DFT results

| compound | space group | method | result |
|---|---|---|---|
| Pd8AlSb2 | C2/m, #12 | r2SCAN meta-GGA | ħω_p 4.38 eV; √⟨v_F²⟩ 5.92 ×10⁵ m/s; product of resistivity and mean free path 16.0 ×10⁻¹⁶ Ω m²; smallest intraband plasma frequency 3.55 eV; maximum plasma energy ħω_p 5.05 eV; figure of merit ρλ along the optimal transport axis 13.4 ×10⁻¹⁶ Ω m² |
| UCu4Al8 | I4/mmm, #139 | r2SCAN meta-GGA | ħω_p 3.56 eV; √⟨v_F²⟩ 5.45 ×10⁵ m/s; product of resistivity and mean free path 22.5 ×10⁻¹⁶ Ω m²; smallest intraband plasma frequency 3.45 eV; maximum plasma energy ħω_p 3.78 eV; figure of merit ρλ along the optimal transport axis 19.5 ×10⁻¹⁶ Ω m² |
| LaGeSi | I-4m2, #119 | r2SCAN meta-GGA | ħω_p 4.76 eV; √⟨v_F²⟩ 6.13 ×10⁵ m/s; product of resistivity and mean free path 14.7 ×10⁻¹⁶ Ω m²; smallest intraband plasma frequency 4.54 eV; maximum plasma energy ħω_p 5.17 eV; figure of merit ρλ along the optimal transport axis 13.3 ×10⁻¹⁶ Ω m² |
| SrNiSn2 | Cmcm, #63 | r2SCAN meta-GGA | ħω_p 4.34 eV; √⟨v_F²⟩ 5.94 ×10⁵ m/s; product of resistivity and mean free path 16.4 ×10⁻¹⁶ Ω m²; smallest intraband plasma frequency 3.78 eV; maximum plasma energy ħω_p 4.82 eV; figure of merit ρλ along the optimal transport axis 13.3 ×10⁻¹⁶ Ω m² |
| Y4Sc | I4/mmm, #139 | r2SCAN meta-GGA | ħω_p 2.73 eV; √⟨v_F²⟩ 3.02 ×10⁵ m/s; product of resistivity and mean free path 21.1 ×10⁻¹⁶ Ω m²; smallest intraband plasma frequency 1.24 eV; maximum plasma energy ħω_p 3.22 eV; figure of merit ρλ along the optimal transport axis 15.1 ×10⁻¹⁶ Ω m² |
| SrIrZn3 | P4/nmm, #129 | r2SCAN meta-GGA | ħω_p 3.86 eV; √⟨v_F²⟩ 5.15 ×10⁵ m/s; product of resistivity and mean free path 17.9 ×10⁻¹⁶ Ω m²; smallest intraband plasma frequency 3.33 eV; maximum plasma energy ħω_p 4.10 eV; figure of merit ρλ along the optimal transport axis 16.8 ×10⁻¹⁶ Ω m² |
| La2MgAu4Ge3 | P-4m2 | r2SCAN meta-GGA | ħω_p 4.02 eV; √⟨v_F²⟩ 6.32 ×10⁵ m/s; product of resistivity and mean free path 20.5 ×10⁻¹⁶ Ω m²; smallest intraband plasma frequency 3.71 eV; maximum plasma energy ħω_p 4.17 eV; figure of merit ρλ along the optimal transport axis 18.2 ×10⁻¹⁶ Ω m² |
| Ni5Zn2Al | I4/mmm | r2SCAN meta-GGA | ħω_p 4.06 eV; √⟨v_F²⟩ 3.56 ×10⁵ m/s; product of resistivity and mean free path 11.8 ×10⁻¹⁶ Ω m²; smallest intraband plasma frequency 3.63 eV; maximum plasma energy ħω_p 4.81 eV; figure of merit ρλ along the optimal transport axis 8.75 ×10⁻¹⁶ Ω m² |
| Mg4In2N | I41/amd | r2SCAN meta-GGA | ħω_p 3.76 eV; √⟨v_F²⟩ 8.52 ×10⁵ m/s; product of resistivity and mean free path 31.8 ×10⁻¹⁶ Ω m²; smallest intraband plasma frequency 1.67 eV; maximum plasma energy ħω_p 4.45 eV; figure of merit ρλ along the optimal transport axis 23.0 ×10⁻¹⁶ Ω m² |
| TaNi2Ru | P4/mmm | r2SCAN meta-GGA | ħω_p 3.96 eV; √⟨v_F²⟩ 3.42 ×10⁵ m/s; product of resistivity and mean free path 13.4 ×10⁻¹⁶ Ω m²; smallest intraband plasma frequency 3.54 eV; maximum plasma energy ħω_p 4.69 eV; figure of merit ρλ along the optimal transport axis 8.71 ×10⁻¹⁶ Ω m² |
| Y8As3PTe3 | R-3m | r²SCAN+rVV10 | ħω_p 2.64 eV; √⟨v_F²⟩ 3.93 ×10⁵ m/s; product of resistivity and mean free path 31.6 ×10⁻¹⁶ Ω m²; smallest intraband plasma frequency 2.03 eV; maximum plasma energy ħω_p 2.89 eV; figure of merit ρλ along the optimal transport axis 26.6 ×10⁻¹⁶ Ω m² |
| Hf2NiAs2 | P63/mmc, #194 | r2SCAN meta-GGA | ħω_p 2.40 eV; √⟨v_F²⟩ 5.49 ×10⁵ m/s; product of resistivity and mean free path 48.7 ×10⁻¹⁶ Ω m²; smallest intraband plasma frequency 2.39 eV; maximum plasma energy ħω_p 2.41 eV; figure of merit ρλ along the optimal transport axis 48.2 ×10⁻¹⁶ Ω m² |
| SrMgAl2 | Cmcm, #63 | r2SCAN meta-GGA | ħω_p 3.66 eV; √⟨v_F²⟩ 5.75 ×10⁵ m/s; product of resistivity and mean free path 22.1 ×10⁻¹⁶ Ω m²; smallest intraband plasma frequency 3.45 eV; maximum plasma energy ħω_p 3.81 eV; figure of merit ρλ along the optimal transport axis 21.1 ×10⁻¹⁶ Ω m² |
| Cu5Au2Ga | I4/mmm, #139 | r2SCAN meta-GGA | ħω_p 7.83 eV; √⟨v_F²⟩ 10.6 ×10⁵ m/s; product of resistivity and mean free path 8.59 ×10⁻¹⁶ Ω m²; smallest intraband plasma frequency 7.68 eV; maximum plasma energy ħω_p 7.91 eV; figure of merit ρλ along the optimal transport axis 8.25 ×10⁻¹⁶ Ω m² |
| Y2AuZn7 | P-4m2, #115 | r2SCAN meta-GGA | ħω_p 5.95 eV; √⟨v_F²⟩ 6.90 ×10⁵ m/s; product of resistivity and mean free path 10.1 ×10⁻¹⁶ Ω m²; smallest intraband plasma frequency 5.23 eV; maximum plasma energy ħω_p 6.28 eV; figure of merit ρλ along the optimal transport axis 8.82 ×10⁻¹⁶ Ω m² |
| PdGe2 | Cmce, #64 | r2SCAN meta-GGA | ħω_p 4.99 eV; √⟨v_F²⟩ 7.07 ×10⁵ m/s; product of resistivity and mean free path 14.9 ×10⁻¹⁶ Ω m²; smallest intraband plasma frequency 3.06 eV; maximum plasma energy ħω_p 5.77 eV; figure of merit ρλ along the optimal transport axis 11.5 ×10⁻¹⁶ Ω m² |
| Ag3SnTe4 | Pmn21, #31 | r²SCAN+rVV10 | ħω_p 2.06 eV; √⟨v_F²⟩ 3.35 ×10⁵ m/s; product of resistivity and mean free path 40.9 ×10⁻¹⁶ Ω m²; smallest intraband plasma frequency 1.86 eV; maximum plasma energy ħω_p 2.15 eV; figure of merit ρλ along the optimal transport axis 37.6 ×10⁻¹⁶ Ω m² |
| NiAlTe | R3m | r²SCAN+rVV10 | ħω_p 2.25 eV; √⟨v_F²⟩ 4.24 ×10⁵ m/s; product of resistivity and mean free path 44.1 ×10⁻¹⁶ Ω m²; smallest intraband plasma frequency 1.86 eV; maximum plasma energy ħω_p 2.43 eV; figure of merit ρλ along the optimal transport axis 37.4 ×10⁻¹⁶ Ω m² |
| Cu4Au | I4/m | r2SCAN meta-GGA | ħω_p 8.04 eV; √⟨v_F²⟩ 10.6 ×10⁵ m/s; product of resistivity and mean free path 8.24 ×10⁻¹⁶ Ω m²; smallest intraband plasma frequency 7.83 eV; maximum plasma energy ħω_p 8.15 eV; figure of merit ρλ along the optimal transport axis 7.97 ×10⁻¹⁶ Ω m² |
| Ba2SrCaNi | P4/mmm, #123 | r2SCAN meta-GGA | ħω_p 2.56 eV; √⟨v_F²⟩ 4.22 ×10⁵ m/s; product of resistivity and mean free path 33.1 ×10⁻¹⁶ Ω m²; smallest intraband plasma frequency 2.51 eV; maximum plasma energy ħω_p 2.67 eV; figure of merit ρλ along the optimal transport axis 29.3 ×10⁻¹⁶ Ω m² |
| HfZrNiSi2 | C2/m, #12 | r2SCAN meta-GGA | ħω_p 2.78 eV; √⟨v_F²⟩ 2.70 ×10⁵ m/s; product of resistivity and mean free path 19.9 ×10⁻¹⁶ Ω m²; smallest intraband plasma frequency 2.54 eV; maximum plasma energy ħω_p 3.14 eV; figure of merit ρλ along the optimal transport axis 17.4 ×10⁻¹⁶ Ω m² |
| Ca3Pd4Sn2P2 | P-3m1, #164 | r2SCAN meta-GGA | ħω_p 3.86 eV; √⟨v_F²⟩ 7.15 ×10⁵ m/s; product of resistivity and mean free path 24.0 ×10⁻¹⁶ Ω m²; smallest intraband plasma frequency 0.89 eV; maximum plasma energy ħω_p 4.68 eV; figure of merit ρλ along the optimal transport axis 16.3 ×10⁻¹⁶ Ω m² |
| Sr3Ag2Au9 | Immm | r2SCAN meta-GGA | ħω_p 3.98 eV; √⟨v_F²⟩ 7.19 ×10⁵ m/s; product of resistivity and mean free path 24.0 ×10⁻¹⁶ Ω m²; smallest intraband plasma frequency 3.45 eV; maximum plasma energy ħω_p 4.86 eV; figure of merit ρλ along the optimal transport axis 16.4 ×10⁻¹⁶ Ω m² |
| FrEuF3 | Pm-3m, #221 | r2SCAN meta-GGA | ħω_p 0.82 eV; √⟨v_F²⟩ 1.61 ×10⁵ m/s; product of resistivity and mean free path 246 ×10⁻¹⁶ Ω m²; spin polarization of the current 44 % |